formula	symmetry	method	effective mass of electrons [m_0]
monoclinic ordered In0.4Ga0.6P	Cm, monoclinic	DFT (PBEsol)	0.08
tetragonal Pb4SeTe4Zn	I4/mmm, tetragonal	DFT (r2SCAN)	0.25